{"formula": "a-InGaZnO4 at a low density of 5.24 g/cm³", "case": "O atom (bonded to 2 In and 1 Zn; 3.14 Å from the defect) at interstitial H (charge -1; as H on metal; nearest metals Zn at 1.6 Å, Zn at 1.7 Å, Ga at 2.7 Å, Zn at 3.1 Å and In at 3.1 Å)", "xc": "r2SCAN meta-GGA", "remark": "such values missed their lab check; a learned potential made the glass; usually not the lowest form at this charge", "¹⁷O quadrupole coupling C_Q (eQV_zz/h) [MHz]": 4.42, "quadrupolar asymmetry parameter η_Q": 0.68}